Calculated properties

Task: estimate the SevenNet-0 (machine-learned potential) result for cubic perovskite CdTiO$_3$ (Pm-3m, cubic).
Answer: energy relative to the R-3 phase 194.9 meV atom⁻¹

Q: What does DFT-PBE give for CdSnO$_3$ (R3c, rhombohedral) (remark: doubtful: it includes the strain energy of another functional's geometry)?
A: The energy relative to the R-3 phase is 31.00 meV atom⁻¹.